DFT-PBEsol gives V_As^× (site 3 of 5) in GaIn5PAs5 (P3m1, #156) (36-atom cell) (remark: doubtful: the moment doesn't fit the electron count, so bands are partly filled on this k-mesh) a total magnetic moment per cell of 0.625 Bohr magnetons and a maximum site-projected spin moment of 0.056 Bohr magnetons.

DFT-PBEsol gives ordered Hf0.5Zr0.5O2 (I-4m2, #119) a theoretical largest spacing between adjacent energy levels near the Fermi level of 4.079 eV and a theoretical occupied-unoccupied gap of 4.079 eV.